Calculated properties

1. SiO2 on Si(001) under 1.5% biaxial tension, Si atom (bonded to 1 H at 1.49 Å and 4 O at 1.69 to 1.75 Å; bonded to the added H; 4.3 Å into the amorphous SiO2 from the interface) at interstitial H (charge -1; 5.3 Å into the amorphous SiO2 from the interface) in a stack: HSE06 ΔSCF (remark: atoms' shifts narrowly missed their lab check; one small model of the interface; the frozen core made Si's shifts 12% too large in test molecules) ΔE_B(Si 2p) relative to the same atom in the defect-free system -2.39 eV